Computed values

| Compound | Functional | Remark | Free energy of adsorption with harmonic vibrational contributions at 200 °C and 10 Pa [eV] | Free energy of adsorption with harmonic vibrational contributions at 300 °C and 10 Pa [eV] | Free energy of adsorption with harmonic vibrational contributions at 400 °C and 10 Pa [eV] |
|---|---|---|---|---|---|
| SiH3OC(CF3)(CHC(CF3)(O)) on Rh(100) | rev-vdW-DF2 | this method missed its lab check on binding energies; some starts fell apart, so it may be short-lived | -1.18 | -0.85 | -0.54 |
| CH3C(CH2)NH2/NiSi(010) (Ni/Si-terminated, axis convention b < a < c) | r²SCAN+rVV10//rev-vdW-DF2 | the same calculation in rev-vdW-DF2 missed its lab check on binding energies | -1.31 | -1.01 | -0.70 |
| Zr(N(CH3)2)4 adsorbed on Al-terminated D023-ZrAl3(110) | rev-vdW-DF2 | this method missed its lab check on binding energies | -0.59 | -0.20 | 0.19 |
| CH2CNH adsorbed on the Al/Ru termination of RuAl(110) | optB88-vdW//rev-vdW-DF2 | the same calculation in rev-vdW-DF2 missed its lab check on binding energies | -1.08 | -0.79 | -0.51 |
| Ni(CO)4 on Al-terminated NiAl(100) | optB88-vdW//rev-vdW-DF2 | the same calculation in rev-vdW-DF2 missed its lab check on binding energies; some starts fell apart, so it may be short-lived | -0.79 | -0.49 | -0.19 |
| SiI2/MoSi2(110) (tetragonal phase, Mo/Si-terminated) | rev-vdW-DF2 | this method missed its lab check on binding energies; some starts fell apart, so it may be short-lived | -2.04 | -1.77 | -1.51 |
| SiH3I adsorbed on the Co/Si termination of CoSi2(110) | r²SCAN+rVV10//rev-vdW-DF2 | the same calculation in rev-vdW-DF2 missed its lab check on binding energies | -0.48 | -0.23 | 0.02 |
| Al(C2H5)2Cp adsorbed on Al-terminated Ni2Al3(10-11) | optB88-vdW//rev-vdW-DF2 | the same calculation in rev-vdW-DF2 missed its lab check on binding energies; an adsorbate's ring lies on the surface, and has nearly left its metal; some starts fell apart, so it may be short-lived | -0.70 | -0.40 | -0.10 |